Calculated properties

formula & space group & functional & result \\
\hline
Al$_{8}$Cr$_{2}$Mo & C2/m, monoclinic & DFT (r2SCAN) & largest atomic moment 2.57 μB; magnetisation 0.00 T; size of the spin polarisation at Fermi level 0.00 %; lead of parallel spins over the best other order -137 meV per magnetic atom \\
BaWCu2 & P-3m1 & DFT (r2SCAN) & density 7.81 g/cm³; energy above competing phases 63 meV/atom; cohesive energy 4.41 eV/atom; states at Fermi level 0.49 per eV per atom \\